We ran GGA-PBEsol on InB2Al2P5 (C2221, No. 20) and found that its heat of formation is -0.2 eV atom⁻¹.